Computed values

According to CHGNet 0.3.0 (machine-learned potential), a (111)-oriented L12 CuAu3 surface (film thickness 4.6 Å) has a γ_surf of 0.40 J/m^2. According to r²SCAN, a (11-20)-oriented trigonal GaAl2P2As surface (space group P3m1) (film thickness 3.9 Å) has an ionization potential of 6.05 eV. According to LDA, sulfur at the nitrogen position (site 1 of 4) in monoclinic Mg2GeSiN4 (space group Pc) (substitution level 1/16) has a cell parameter a of 5.132 angstrom, a unit-cell edge length b of 5.453 angstrom, a cell length c of 8.314 angstrom, a ⟨dNN⟩ (dopant site, 4-fold coordination) of 2.335 angstrom and a lattice volume change on a per-atom basis of 4.459 %. At the GGA-PBEsol level, a (11-20)-oriented trigonal Al3As2Sb surface (space group P3m1) (film thickness 10.3 Å) shows an electron affinity of 4.57 eV. According to HSE06@PBE, a (11-20) surface slab of ordered Cd0.5Zn0.5S (thickness ≈ 8 Å, indices referred to the ordered cell, Se substituted for the outermost S) has an ionization potential of 6.73 eV. At the PET-OMat-S (machine-learned potential) level, a neutral nickel-on-manganese antisite in quaternary Heusler SnNiCoMn (space group F-43m) (32-atom cell, chemical potentials of the pure elements) shows an E_form of 0.48 eV. At the r²SCAN level, a (0001)-oriented corundum-type In2O3 surface (film thickness 4.9 Å) shows a γ_surf of 1.39 J/m^2. According to PBE0@PBE, orthorhombic SnHf2SiO8 (space group Immm) has a calculated bandgap energy of 4.51 eV.